First-principles data

Formula & Space group & System & measured & Theory & Remark & Result \\
\hline
hexagonal AlP$_{2}$N$_{3}$ & P$\bar{6}$m2 & - & - & PBE+D3(BJ) & - & average DOS within approximately ±0.4 eV of the Fermi level 0.294 states/eV per atom \\
orthorhombic ordered HgS$_{0.5}$Se$_{0.5}$ & Amm2 & - & - & r2SCAN & - & average DOS within approximately ±0.2 eV of the Fermi level 0.318 states/eV per atom; avg. Fermi velocity v$_{F}$ 6.244 10⁵ m/s \\
SnGe & I-4m2 & +3.6% uniaxial strain along [110] & - & revPBE & - & average DOS within approximately ±0.2 eV of the Fermi level 0.476 states/eV per atom; avg. Fermi velocity v$_{F}$ 12.03 10⁵ m/s \\
orthorhombic GeTi$_{3}$O$_{8}$ & Pmmm & in the GeSn$_{3}$O$_{8}$ lattice & - & PBE & - & effective mass of electrons 0.37 mₑ \\
rhombohedral Pb$_{3}$Si$_{3}$N$_{8}$ & R3 & in the Hf$_{3}$Si$_{3}$N$_{8}$ lattice & - & PBEsol & - & calculated energy gap 0.4 eV \\
orthorhombic ordered Si$_{1.5}$Ge$_{0.5}$Pd & F222 & - & - & PBE & - & average DOS within approximately ±0.2 eV of the Fermi level 0.405 states/eV per atom \\
wurtzite gallium(III) arsenide & P6$_{3}$mc & - & GaAs (zincblende, F-43m): density = 5.32 g/cm³ (300 K) & LDA & doubtful & mass density 5.467 g/cc \\
tetragonal magnesium cadmium zinc oxide (Mg$_{2}$CdZnO$_{4}$) & P4/mmm & (001) in-plane biaxial strain of +1.5% & - & LDA & - & lowest optical-branch frequency at the BZ center (negative for an imaginary mode) 104.1 cm⁻¹ \\
tetragonal In$_{3}$PSb$_{2}$ & I$\bar{4}$m2 & (001) in-plane biaxial strain of +1.5% & - & PBE & - & perpendicular strain ε$_{⊥}$ along the (001) normal -1.585 % \\
InYAl2N4 & P-42m & - & - & rev-vdW-DF2 & - & hole effective mass m$_{h}$* harmonically averaged over directions 1.366 mₑ; G$_{H}$ 54.62 GPa; VRH-averaged elastic modulus E 145.8 GPa; c$_{11}$ 188.4 GPa; c$_{12}$ 122.9 GPa \\
orthorhombic gallium aluminum antimonide (Ga$_{6}$AlSb$_{7}$) & Imm2 & (001) in-plane biaxial strain of +1% & - & PBEsol & - & average volume per atom 29 A^3/atom \\
monoclinic Th$_{2}$N$_{2}$BrCl & P2$_{1}$/m & (001) in-plane biaxial strain of +3% & - & r2SCAN & - & average volume per atom 21 A^3/atom \\
orthorhombic zirconium vanadium nitride (ZrVN$_{2}$) & Pmmm & [001]–[010] shear strain: +1.12% & - & PBE & - & magnetic moment per atom 0.0 Bohr magnetons per atom \\
GaTlSSe & - & 2D sheet & - & BLYP & doubtful & valence band maximum below the vacuum level 5.3 eV \\
Ni2Pt2GeSi3 & Pm & - & - & PBE & - & average DOS within approximately ±0.2 eV of the Fermi level 0.257 states/eV per atom \\
Tl2HCl & P4/mbm & - & - & r2SCAN & - & calculated lowest direct bandgap 1.919 eV \\